Simulation summary

At the GGA-PBEsol level, MnFe3CoPd2Ni (C2/m) (remark: doubtful: the cell and its end members may not have kept one structure) shows a Fe4CoPd2Ni–Mn4CoPd2Ni mixing energy (I4/mmm endmembers as reference) of 29.60 meV per atom.
At the r²SCAN level, Mn3FeCoPd2Ni (C2/m) (remark: doubtful: it includes the strain energy of another functional's geometry) shows a Fe4CoPd2Ni–Mn4CoPd2Ni mixing energy (I4/mmm endmembers as reference) of 16.40 meV per atom.